DFT results

Compound; Symmetry; System; Theory; Remark; Result
HfSe3; P21/m; -; r2SCAN+D4; -; "barrier to sliding 2.18 meV/Å²; barrier to sliding, at the harder gap if there are two 2.18 meV/Å²"
BaCoLa8O26Si6; P3; -; r2SCAN+U; -; bulk modulus 121 GPa
Rb8Na16Sb8TeSe31; Cm; (11-1) surface; r2SCAN meta-GGA; -; surface energy 0.26 J/m²
Fe6Sn6Zr (0001); P6/mmm; -; r2SCAN meta-GGA; -; work function 4.77 eV
Al7BiO48Si16; P1; -; HSE06 hybrid DFT; -; calculated band gap 3.57 eV
Ge2Pd2U; I4/mmm; -; r2SCAN meta-GGA; -; net magnetic moment 0.00 μB per atom
Au5InSi; P4/mmm; -; r2SCAN meta-GGA; -; volume 18.1 Å³ per atom
O40Pb25Ti7; P1; without spin polarization; r2SCANh; -; calculated band gap 2.60 eV
La3O6Y (21-34); R-3; -; band alignment (HSE06, as a correction to r2SCAN); -; "barrier for electrons from InP by HSE06 4.22 eV; barrier for holes from InP by HSE06 -0.19 eV; limiting barrier from InP by HSE06 at the most stable face -0.19 eV"
Al2O7Si2; C2/c; -; HSE06 hybrid DFT; -; calculated band gap 7.26 eV
Ba5Ir4NaO18; P1; -; r2SCAN meta-GGA; the magnetic order is undecided; "largest atomic moment 0.93 μB; magnetisation 0.03 T; lead of parallel spins over the best other order -51 meV per magnetic atom"
Magnéli phase O9V5; -; -; r2SCAN+rVV10; -; "shear modulus 98 GPa; Young's modulus 255 GPa"
AgPdSc2; Fm-3m; -; r2SCAN meta-GGA; -; volume 18.8 Å³ per atom
PrMnO4; I41/amd; -; r2SCAN meta-GGA; -; bulk modulus 121 GPa
Al15CoCu8O32; C2/m; -; r2SCAN+U; -; "shear modulus 95 GPa; Young's modulus 247 GPa"
KLuSe2; R-3m; -; r2SCAN+U ΔSCF, scaled to measurement; -; estimated energy of Ce³⁺'s lowest 4f-5d absorption 2.39 eV